First-principles data

Ba6ZrO8 in Fm-3m was studied in SevenNet-l3i5 (machine-learned potential), where its bulk modulus B equals 71 GPa.